First-principles data

Al6 Co1 Si2 (P-62m, #189)
functional: r2SCAN
B0: 104 GPa